According to DFT (r2SCAN), an O atom (bonded to 4 In; 3.03 Å from the defect) at interstitial H (charge +1; as a hydroxyl; nearest metals In at 2.6 Å, In at 2.6 Å, In at 2.6 Å, In at 2.8 Å and In at 3.4 Å) in amorphous In-Zn oxide (In:Zn = 5:1) (remark: not checked against measurements; a learned potential made the glass; without the cell's charged background, about 0.2 eV higher per unit of positive charge; with the core hole its sign may differ) has an initial-state O 1s core-level binding energy shift relative to the O average in the defect-free film of -0.03 eV and an initial-state ΔBE(O 1s) vs. the same atom without the defect of -0.03 eV.